| Formula | Symmetry | System | Theory | Remark | Result |
|---|---|---|---|---|---|
| Be3Ga4Si3B2N12 | Pc | - | a calculation of effective masses (r²SCAN on HSE06's structure, without spin-orbit coupling) | - | density-of-states mass of the electrons 0.45 mₑ; density-of-states mass of the holes 2.81 mₑ; mean hole mass 2.10 mₑ; electrons' least distance to the next band, among the states near their edge 0.32 eV; electron mass in the lightest direction 0.43 mₑ; electron mass in the heaviest direction 0.48 mₑ |
| Ni15O14 | C2/m | (100)-oriented surface | RPBE | - | adsorption energy of H by RPBE -0.35 eV |
| pyrochlore Y2Ge2O7 | - | bands: hse06, direction: fastest, kelvin: 300, field: 100, length: 50 | ensemble Monte Carlo (on r²SCAN's valleys corrected by HSE06) | - | maximum drift velocity of electrons 2.11 10⁷ cm/s; drift velocity of electrons at 100 kV/cm 1.05 10⁷ cm/s; mean velocity of electrons over their first 50 nm at 100 kV/cm 1.00 10⁷ cm/s |
| Th2Cr2C3 | C2/m | (20-1)-oriented surface, NM calculation | PBEsol | - | surface energy 2.15 J/m² |
| Al15BiSb8As8 | C2 | - | HSEsol | - | computed band gap 0.48 eV |
| Ta37As5Se12 | P4mm | - | r²SCAN+rVV10 | - | net magnetic moment 0.00 μB per atom |
| BaFe2(P2O7)2 | P-1 | - | HSE06 | - | largest atomic moment 4.09 μB; magnetisation 0.00 T; lead of parallel spins over the best other order -10 meV per magnetic atom |
| TmAu2 | I4/mmm | - | r²SCAN | 4f moments left out | net magnetic moment 0.00 μB per atom |